Calculated properties

Crystal, Symmetry, System, Functional, Result
Cu2ZnSnS4 (copper zinc tin sulphide), #82, "-3.6% strain along [110], no Poisson relaxation", r2SCAN, strain energy 11.17 meV per atom; uniaxial tensile stress (negative in compression) -4.906 GPa
Hf2Ni2GaBi, #115, lattice parameters set to Hf2Pt2GaBi values, PBEsol, "single-crystal elastic constant C33 139.1 GPa; single-crystal elastic constant C44 48.20 GPa; VRH Poisson's ratio 0.198; speed of sound (longitudinal, polycrystalline) 3.646 km s⁻¹; transverse sound velocity v_t of the polycrystalline aggregate 2.237 km s⁻¹; Θ_D (elastic) 268.2 K"
ZrP2O6Cl2, P-3m1, -, rev-vdW-DF2, polycrystalline shear modulus in the Voigt-Reuss-Hill approximation 32.63 GPa; E_Hill 78.73 GPa; single-crystal elastic constant C11 146.0 GPa; single-crystal elastic constant C12 53.16 GPa; single-crystal elastic constant C13 20.21 GPa
LiAl2B6, P6/mmm, -, r2SCAN, N(E) within ~0.2 eV of E_F 0.155 states/eV per atom
ordered InAs0.375Sb0.625, #21, -, r2SCAN, a-axis length 3.216 Å; unit-cell parameter b 8.000 Å; lattice constant c 32.11 Å; crystal density 7.045 g/cm3; mean nearest-neighbour distance 2.922 Å; shortest As–neighbor distance in the first coordination shell 2.811 Å
CuO (copper monoxide), #64, uniaxial strain ε = -0.5% along [100], r2SCAN, N(E) within ~0.2 eV of E_F 0.594 states/eV per atom; strain energy 0.192 meV per atom; uniaxial tensile stress (negative in compression) -1.411 GPa
3R-molybdenum(IV) selenide, -, uniaxial strain ε = -1% along [0001], PET-OMat-S+D3(BJ) (machine-learned potential), volume 19.5 Å3/atom
Sc3Pt2Ag, #123, -, HSE06, N(E) within ~0.2 eV of E_F 0.435 states/eV per atom